DFT results

At the HSE06 level, a Ga vacancy near the interface of Al2O3 on GaN(0001) (GaN (0001) Ga-face against Al2O3, interface 1, 0.8 Å into GaN, site bonded to 3 N + 1 O) (remark: one site in one model; a metastable level; the defect moves or rebonds away from this site; includes a wider rearrangement of the stack; not converged with the cell's size; this method missed its lab check; includes rebonding) shows a vertical charge transition level above the GaN VBM (charge +2 → +1) of 3.52 eV, a Franck-Condon relaxation energy in charge state +1 after the vertical transition from +2 of 1.57 eV, a vertical charge transition level above the GaN VBM (charge +1 → +2) of 0.69 eV, a Franck-Condon relaxation energy in charge state +2 after the vertical transition from +1 of 1.26 eV and a ΔQ (+2/+1) of 4.5 amu^½ Å.